Simulation summary

We ran r²SCAN on ordered Cd0.5Hg0.5S (#115) (remark: without LO-TO splitting) and found that its highest zone-center phonon is 279 cm-1.
We ran PET-OMat-S (machine-learned potential) on B3PAsSb (#156) (remark: without LO-TO splitting) and found that its highest zone-center phonon is 761 cm-1.
When titanium aluminide (#187) ((0001) in-plane biaxial strain of -1%) is calculated with GGA-PBEsol (remark: without LO-TO splitting), the highest zone-center phonon is 343 cm-1.
When BST50 (#225) is calculated with rigid-ion Morse (force field) (remark: without LO-TO splitting), the highest zone-center phonon is 812 cm-1.